Task: estimate the r2SCAN-D4//ωB97X-D3(BJ) result for the gas-phase conversion of ScCl$_{3}$ to Sc(SiCl$_{3}$)Cl$_{2}$ via silylation by Si$_{2}$Cl$_{6}$ with release of SiCl$_{4}$ (remark: not checked against measurements).
Answer: enthalpy of the singlet transition state relative to the separated reactants at 298 K 68.8 kJ mol⁻¹

Q: What does PW6B95-D3(BJ)//ωB97X-D3(BJ) give for the gas-phase ligand-exchange reaction MoO$_{2}$(CH$_{3}$)Br + Al(CH$_{3}$)$_{3}$ → MoO$_{2}$(CH$_{3}$)$_{2}$ + Al(CH$_{3}$)$_{2}$Br (remark: not checked against measurements; the saddle lies below the separated products; a lower saddle may exist)?
A: The enthalpy of the singlet transition state relative to the separated reactants at 298 K is -51.7 kJ mol⁻¹.

Task: estimate the PBE0-D3(BJ)//ωB97X-D3(BJ) result for the gas-phase ligand-exchange reaction RuH(O)F$_{3}$ + SiH$_{4}$ → RuH$_{2}$(O)F$_{2}$ + SiH$_{3}$F (remark: not checked against measurements; a species has a lower, rearranged form).
Answer: enthalpy of the singlet transition state relative to the separated reactants at 298 K 50.1 kJ mol⁻¹

Task: estimate the CCSD(T)//ωB97X-D3(BJ) result for the gas-phase abstraction reaction of ZrF$_{4}$ with GeH$_{3}$ to give ZrF$_{3}$ and GeH$_{3}$F (remark: the same calculation in ωB97M-V missed its lab check on activation energies; the saddle lies below the separated products; its basis overbinds saddles with such heavy atoms, so the barrier is probably too low).
Answer: doublet TS enthalpy relative to isolated reactants (T = 298 K) 86.8 kJ mol⁻¹

Q: What does PW6B95-D3(BJ)//ωB97X-D3(BJ) give for the gas-phase ligand-exchange reaction SiCl$_{2}$(CH$_{3}$)$_{2}$ + Al(CH$_{3}$)$_{3}$ → SiCl(CH$_{3}$)$_{3}$ + Al(CH$_{3}$)$_{2}$Cl (remark: not checked against measurements)?
A: The enthalpy of the singlet transition state relative to the separated reactants at 298 K is 76.3 kJ mol⁻¹.

Q: What does PW6B95-D3(BJ)//ωB97X-D3(BJ) give for the gas-phase ligand-exchange reaction WH$_{2}$Br$_{3}$ + AlH$_{3}$ → WH$_{3}$Br$_{2}$ + AlH$_{2}$Br (remark: not checked against measurements; the saddle lies below the separated products; strong spin-orbit coupling is left out)?
A: The doublet TS enthalpy relative to isolated reactants (T = 298 K) is -113.1 kJ mol⁻¹.

Task: estimate the PW6B95-D3(BJ)//ωB97X-D3(BJ) result for the gas-phase silylation Sc(acac)3 + SiH4 → Sc(SiH3)(acac)2 + Hacac (Hacac: acetylacetone (enol), acac: acetylacetonate) (remark: not checked against measurements; the saddle lies below the separated products).
Answer: enthalpy of the singlet transition state relative to the separated reactants at 298 K 199.5 kJ mol⁻¹

Q: What does ωB97M-V//ωB97X-D3(BJ) give for the gas-phase silylation Ni(dmap)2 + SiH2Cl2 → Ni(SiHCl2)(dmap) + Hdmap (Hdmap: 1-dimethylamino-2-propanol, dmap: 1-dimethylamino-2-propoxide) (remark: not checked against measurements; the saddle lies below the separated products; spin-contaminated; part of the path wasn't followed, so the barrier may be higher)?
A: The enthalpy of the singlet transition state relative to the separated reactants at 298 K is 67.9 kJ mol⁻¹.

Q: What does r2SCAN-D4//ωB97X-D3(BJ) give for the gas-phase abstraction reaction of TaCl$_{5}$ with GeH$_{3}$ to give TaCl$_{4}$ and GeH$_{3}$Cl (remark: the same calculation in ωB97M-V missed its lab check on activation energies; strong spin-orbit coupling is left out)?
A: The doublet TS enthalpy relative to isolated reactants (T = 298 K) is -27.3 kJ mol⁻¹.

Task: estimate the r2SCAN-D4//ωB97X-D3(BJ) result for the gas-phase abstraction Al(CH3CH(CH3)O)(CH3)2 + Cl → Al(CH3CH(CH3)O)(CH2)(CH3) + HCl (remark: the same calculation in ωB97M-V missed its lab check on activation energies; the saddle lies below the separated products).
Answer: doublet TS enthalpy relative to isolated reactants (T = 298 K) -62.3 kJ mol⁻¹

Q: What does ωB97M-V//ωB97X-D3(BJ) give for the gas-phase ligand-exchange reaction InH$_{2}$Cl + SiH$_{4}$ → InH$_{3}$ + SiH$_{3}$Cl (remark: not checked against measurements)?
A: The enthalpy of the singlet transition state relative to the separated reactants at 298 K is 77.4 kJ mol⁻¹.

Q: What does PBE0-D3(BJ)//ωB97X-D3(BJ) give for the vapor-phase protonolysis of Hf(N(CH$_{3}$)$_{2}$)4 with N$_{2}$H$_{4}$, yielding Hf(N(CH$_{3}$)$_{2}$)3(NH$_{2}$NH) + HN(CH$_{3}$)$_{2}$ (remark: the same calculation in ωB97M-V missed its lab check on activation energies)?
A: The enthalpy of the singlet transition state relative to the separated reactants at 298 K is -23.6 kJ mol⁻¹.

Task: estimate the PBE0-D3(BJ)//ωB97X-D3(BJ) result for the gas-phase reaction TaH$_{2}$I$_{3}$ + H$_{2}$ → TaH$_{3}$I$_{2}$ + HI (remark: the same calculation in ωB97M-V missed its lab check on activation energies; the saddle lies below the separated products).
Answer: enthalpy of the singlet transition state relative to the separated reactants at 298 K 132.5 kJ mol⁻¹

Q: What does r2SCAN-D4//ωB97X-D3(BJ) give for the gas-phase abstraction Ta(CH3O)5 + H → Ta(CH3O)4(HCHO) + H2 (remark: the same calculation in ωB97M-V missed its lab check on activation energies)?
A: The doublet TS enthalpy relative to isolated reactants (T = 298 K) is -9.6 kJ mol⁻¹.

Task: estimate the r2SCAN-D4//ωB97X-D3(BJ) result for gas-phase Si$_{2}$H$_{6}$ activation by IrH(PF$_{3}$)$_{3}$ through oxidative addition to yield IrH(SiH$_{3}$)$_{2}$(PF$_{3}$)$_{3}$ (remark: the same calculation in ωB97M-V missed its lab check on activation energies).
Answer: enthalpy of the singlet transition state relative to the separated reactants at 298 K -8.0 kJ mol⁻¹

Task: estimate the ωB97M-V//ωB97X-D3(BJ) result for the gas-phase protolysis TaH3Cp2 + HCl → TaH3CpCl + CpH (remark: this method missed its lab check on activation energies).
Answer: enthalpy of the singlet transition state relative to the separated reactants at 298 K 164.6 kJ mol⁻¹

Q: What does ωB97M-V//ωB97X-D3(BJ) give for the gas-phase protolysis Rh(CH2CHCHCH2)Cp + HCl → Rh(CH2CHCHCH2)Cl + CpH (remark: this method missed its lab check on activation energies; part of the path wasn't followed, so the barrier may be higher)?
A: The enthalpy of the singlet transition state relative to the separated reactants at 298 K is 101.4 kJ mol⁻¹.

Q: What does PBE0-D3(BJ)//ωB97X-D3(BJ) give for AlH(CH$_{3}$)$_{2}$(g) + HN(CH$_{3}$)$_{2}$(g) → AlH(N(CH$_{3}$)$_{2}$)(CH$_{3}$)(g) + CH$_{4}$(g) (remark: the same calculation in ωB97M-V missed its lab check on activation energies)?
A: The enthalpy of the singlet transition state relative to the separated reactants at 298 K is -5.1 kJ mol⁻¹.

Task: estimate the r2SCAN-D4//ωB97X-D3(BJ) result for the bimolecular gas-phase insertion step SiHCl + SiH$_{3}$N(CH$_{3}$)$_{2}$ → CH$_{3}$N(CH$_{3}$)SiH$_{2}$SiH$_{2}$Cl (remark: the same calculation in ωB97M-V missed its lab check on activation energies).
Answer: enthalpy of the singlet transition state relative to the separated reactants at 298 K -58.2 kJ mol⁻¹

Task: estimate the PBE0-D3(BJ)//ωB97X-D3(BJ) result for the gas-phase protolysis InClI2 + HI → InI3 + HCl (remark: the same calculation in ωB97M-V missed its lab check on activation energies).
Answer: enthalpy of the singlet transition state relative to the separated reactants at 298 K -27.2 kJ mol⁻¹

Task: estimate the r2SCAN-D4//ωB97X-D3(BJ) result for gas-phase HI activation by Pt(CH$_{3}$)$_{2}$(CO)$_{2}$ through oxidative addition to yield PtH(CH$_{3}$)$_{2}$I(CO)$_{2}$ (remark: the same calculation in ωB97M-V missed its lab check on activation energies).
Answer: enthalpy of the singlet transition state relative to the separated reactants at 298 K 61.6 kJ mol⁻¹

Task: estimate the PBE0-D3(BJ)//ωB97X-D3(BJ) result for the gas-phase abstraction Al(CH3)3 + O → Al(CH2)(CH3)2 + OH (remark: the same calculation in ωB97M-V missed its lab check on activation energies; the saddle lies below the separated products).
Answer: Δ‡H at 298 K (triplet PES, referenced to separated reactants) -120.3 kJ mol⁻¹

Task: estimate the PBE0-D3(BJ)//ωB97X-D3(BJ) (ωB97X-V for some structures) result for the gas-phase reaction Mo(MeCp)(CO)2(NO) + Si(NH2)4 → Mo(NHSi(NH2)3)(CO)2(NO) + MeCpH (second reactant: a molecular model of an amino group; surface modeled: silicon nitride; MeCpH: 1-methylcyclopentadiene) (remark: not checked against measurements; the saddle lies below the separated products; another of the model's groups binds in the highest saddle, which may lie too low).
Answer: enthalpy of the singlet transition state relative to the separated reactants at 298 K 83.0 kJ mol⁻¹

Q: What does r2SCAN-D4//ωB97X-D3(BJ) give for the gas-phase abstraction Si(OCH3)4 + O → Si(OCH2)(OCH3)3 + OH (remark: the same calculation in ωB97M-V missed its lab check on activation energies)?
A: The Δ‡H at 298 K (triplet PES, referenced to separated reactants) is -38.0 kJ mol⁻¹.

Task: estimate the PW6B95-D3(BJ)//ωB97X-D3(BJ) result for the bimolecular gas-phase O-transfer step from Mo(CH$_{2}$CHCHCH$_{2}$)$_{2}$ + N$_{2}$O to MoO(CH$_{2}$CHCHCH$_{2}$)$_{2}$ + N$_{2}$ (remark: the same calculation in ωB97M-V missed its lab check on activation energies; a far lower saddle may exist).
Answer: Δ‡H at 298 K (triplet PES, referenced to separated reactants) -39.9 kJ mol⁻¹

Task: estimate the CCSD(T)//ωB97X-D3(BJ) result for Cu(acac) + H$_{2}$O → CuH(acac)(OH) (oxidative addition, gas phase) (acac: acetylacetonate) (remark: the same calculation in ωB97M-V missed its lab check on activation energies; its basis overbinds saddles with such heavy atoms, so the barrier is probably too low).
Answer: enthalpy of the singlet transition state relative to the separated reactants at 298 K 73.1 kJ mol⁻¹

Q: What does r2SCAN-D4//ωB97X-D3(BJ) give for the gas-phase protolysis TiCpCl3 + HBr → TiCpBrCl2 + HCl (remark: the same calculation in ωB97M-V missed its lab check on activation energies)?
A: The enthalpy of the singlet transition state relative to the separated reactants at 298 K is 40.9 kJ mol⁻¹.

Task: estimate the r2SCAN-D4//ωB97X-D3(BJ) result for the gas-phase reaction Mo(MeCp)(CO)(NO) + Si(NH2)(OSiH3)3 → MoH(NHSi(OSiH3)3)(MeCp)(CO)(NO) (second reactant: a molecular model of an amino group on oxide; surface modeled: silicon oxynitride) (remark: not checked against measurements).
Answer: enthalpy of the singlet transition state relative to the separated reactants at 298 K -38.8 kJ mol⁻¹

Task: estimate the PBE0-D3(BJ)//ωB97X-D3(BJ) result for the gas-phase reaction Hf(CH3)2Cp2 + SiH(NH2)3 → HfH(CH3)2Cp + Si(NH2)3(cyclo[CHCHCHCHCH]) (second reactant: a molecular model of a hydride on nitride; surface modeled: silicon nitride) (remark: not checked against measurements; the saddle lies below the separated products; another of the model's groups binds in the highest saddle, which may lie too low).
Answer: enthalpy of the singlet transition state relative to the separated reactants at 298 K 130.3 kJ mol⁻¹

Task: estimate the r2SCAN-D4//ωB97X-D3(BJ) result for the gas-phase abstraction Sn(CH3)4 + Cl → Sn(CH2)(CH3)3 + HCl (remark: the same calculation in ωB97M-V missed its lab check on activation energies; the saddle lies below the separated products).
Answer: doublet TS enthalpy relative to isolated reactants (T = 298 K) -49.5 kJ mol⁻¹

Task: estimate the PBE0-D3(BJ)//ωB97X-D3(BJ) result for the gas-phase protolysis Ta(CH3)3Cl2 + N2H4 → Ta(NH2NH)(CH3)2Cl2 + CH4 (remark: the same calculation in ωB97M-V missed its lab check on activation energies).
Answer: enthalpy of the singlet transition state relative to the separated reactants at 298 K 10.0 kJ mol⁻¹

Task: estimate the ωB97M-V//ωB97X-D3(BJ) result for gas-phase HCl activation by IrH(PF$_{3}$)$_{3}$ through oxidative addition to yield IrH$_{2}$Cl(PF$_{3}$)$_{3}$ (remark: this method missed its lab check on activation energies).
Answer: enthalpy of the singlet transition state relative to the separated reactants at 298 K -2.4 kJ mol⁻¹